DFT results

compound	symmetry	system	theory	remark	result
bixbyite O3Y2	-	Al_Y-Zr_Y, in its lowest form at each charge	DD-r2SCAN	the supercell may bias an open shell's anisotropy; not checked against measurements	(dE_f/dε_∥)_min over orientations, (001) biaxial strain, tension positive, q = +2, E_F = E_VBM 154 meV/%; (dE_f/dε_∥)_max over orientations, (001) biaxial strain, tension positive, q = +2, E_F = E_VBM 200 meV/%; strain derivative of the defect formation energy for uniaxial stress along [110] (tensile strain positive), charge state +2, E_F at the VBM, minimum over defect orientations 47 meV/%; strain coefficient of the formation energy (tension positive) for uniaxial loading along [110] with free lateral relaxation, most positive over orientations, charge +2, Fermi level at E_V 92 meV/%
cubic diamond (C)	-	Li_C defect, charge 0, spin 3/2, about C3v symmetry	DD-PBE0 on HSE06 geometries	such values missed their lab check; not corrected for spin contamination	spin-spin contribution to the zero-field splitting D -357 MHz; absolute value of the rhombic ZFS parameter E (spin-spin part) 0.00 MHz
HfO2	Pca21	Ti on Hf's site next to interstitial H, charge -2, spin 1/2, about C1 symmetry, nucleus: O with 2 Hf at 2.02 to 2.12 Å and 1 Ti at 2.12 Å, 2.12 Å from the atom with the most spin	HSE06	the electron may be partly the host's own	smallest-magnitude principal value of the ¹⁷O hyperfine tensor -1.74 MHz; ¹⁷O principal hyperfine coupling constant (middle by magnitude) 3.97 MHz; largest-magnitude principal value of the ¹⁷O hyperfine tensor 4.71 MHz; core-polarization contribution to the ¹⁷O isotropic hyperfine coupling constant 0.44 MHz
elementary step *MoOBr → *MoBr + *O on tetragonal-phase MoSi2(110) with mixed Mo/Si termination	-	-	harmonic transition-state theory on RPBE//rev-vdW-DF2	the saddle has no imaginary mode on a rigid slab	decadic logarithm of the forward rate coefficient in s⁻¹ at 200 °C -1.6; decadic logarithm of the forward rate coefficient in s⁻¹ at 300 °C 0.9; decadic logarithm of the forward rate coefficient in s⁻¹ at 400 °C 2.7; base-10 logarithm of the per-site reverse rate constant in s⁻¹ at 300 °C and unit coverages 6.2
4H-CSi	-	Mg_Si-Mg_Si, on the hexagonal site of Si and the quasi-cubic site of Si, net spin 2 μB at charge 0 and 3 μB at charge -1, in a metastable form at charge 0	HSE06	may be a broken-symmetry spin state; the spin is unsure; such values missed their lab check	photoluminescence linewidth at 0 K for recombination of a conduction-band electron with the defect in charge state 0 0.34 eV
bare Rh(111) surface	-	N atom (in C2H6N; bonded to 2 C, and to 2 Rh of the surface) of the adsorbed product of the step SiMe3(NMe2) → SiMe3* + NMe2*, coverage 1.01 per nm²	r2SCAN on r2SCAN+rVV10 geometries	the product may have lower forms	ground-state Bader charge of N -1.02 e; net Bader charge of the core-ionized nitrogen atom, core-hole charge included -1.10 e; adsorbate Bader electron gain in the core-hole state (overstates charge transfer) 0.77
pristine bixbyite In2O3(111)	-	etch step (*Cl)2(*O)2(*OH)InCl → the surface without it + InCl3(g) (InCl3 leaving; once the site has reacted with 3 HCl), 1.78 nm² cell	HSE06-D3(BJ)//r2SCAN+rVV10	not checked against measurements; other bonds change too	ΔE_r (final state: separated products) 2.99 eV; desorption energy E_des of the volatile product 2.87 eV
a bilayer of GaSe-type Ga2SSe (S-Ga-Ga-Se from the bottom) on H-MoTe2 in AbA CbbC stacking	-	sites lettered from the bottom, anions in capitals, strained to a common lattice	LDA	not checked against measurements	E_VBM − E_vac (top side) -5.013 eV; energy of the conduction band bottom with the top-side vacuum level set to zero -3.960 eV
AlH(CH3)2 adsorbed on the Al-terminated RuAl(100) surface pre-covered by 13.0 F nm⁻²	-	1.07 nm² cell	r2SCAN+rVV10//rev-vdW-DF2	the same calculation in rev-vdW-DF2 missed its lab check on clean surfaces; the surface itself rearranges; it binds differently on the clean surface	adsorption energy relative to that on the clean surface (positive = destabilized) 0.30 eV
gas-phase dissociation W(CO)5(NMe3)⁺ → W(CO)4(NMe3)⁺ (rearranged) + CO	-	-	ωB97M-V//ωB97X-D3(BJ)	not checked against measurements; far from the other functionals	dissociation energy at 0 K 1.40 eV
C2H5 adsorbed on Ru(0001) precovered with 1.9 (EtCp) per nm²	-	1.59 nm² cell	optB88-vdW//rev-vdW-DF2	the same calculation in rev-vdW-DF2 missed its lab check on clean surfaces	formation energy with CH4(g) and H2(g) as reference states 1.07 eV
all-amorphous ZrO2-on-Al2O3 stack	-	Zr atom (bonded to 6 O at 2.10 to 2.22 Å; 2.2 Å from the defect's centre; 2.6 Å into the amorphous ZrO2 from the interface) at an O vacancy (charge 0; 1.9 Å into the amorphous ZrO2 from the interface) in a stack	HSE06 ΔSCF	atoms' shifts narrowly missed their lab check; one small model of the interface	ΔE_B(Zr 3d) relative to the same atom in the defect-free system -1.10 eV
the reaction CCO* → CO* + C* on Mo(321) precovered with 18.9 O per nm²	-	1.11 nm² cell	r2SCAN+rVV10//rev-vdW-DF2	the same calculation in rev-vdW-DF2 missed its lab check on clean surfaces' barriers; the surface itself rearranges; the layer rearranges into a lower form than its reference; an adsorbed state may be short-lived; the layer has a lower arrangement that the search missed; counts from the reactant's rearranged layer; may include a further rebuilding of the surface	activation barrier relative to the adsorbed reactant 1.84 eV
Si3N4/Al0.25Ga0.75N structure with polar interfaces	-	N atom (bonded to 1 N at 1.52 Å, 2 Si at 1.90 to 1.92 Å and 1 Ga at 2.13 Å; 0.0 Å from the defect's centre; 1.4 Å into the amorphous Si3N4 from the interface at the metal face (0001) of Al0.25Ga0.75N) at an N dangling bond (backed by two Si and one Ga) (charge +1; 1.4 Å into the amorphous Si3N4 from the interface at the metal face (0001) of Al0.25Ga0.75N) in a stack	r2SCAN ΔSCF on HSE06 geometries	atoms' shifts narrowly missed their lab check; one small model of the interface	ΔE_B(N 1s) relative to the same atom in the defect-free system 1.85 eV
diffusion of N along the Σ3 (111) symmetric tilt grain boundary with a [1-10] tilt axis in bcc Ta	-	-	RPBE	the same calculation in r2SCAN missed its lab check	segregation energy referenced to the solute's lowest-energy site in bulk Ta (negative values favor segregation) -0.61 eV
hydroxylated (001) face of anatase-phase TiO2 bearing 4.7 terminal OH groups per square nanometer	-	O atom (bonded to C and Si; accepting an H bond from O) of intact adsorbed Si(nPr)(OMe)3, coverage 0.78 per nm²	r2SCAN ΔSCF on r2SCAN+rVV10 geometries	not checked against measurements; the real surface's full reconstruction is left out	core-level O 1s binding-energy shift (relative to O bonded to C and Si in gaseous Si(nPr)(OMe)3) -0.12 eV; initial-state part of the O 1s shift (relative to O bonded to C and Si in gaseous Si(nPr)(OMe)3) 1.24 eV; final-state (screening) part of the O 1s shift (relative to O bonded to C and Si in gaseous Si(nPr)(OMe)3) -1.36 eV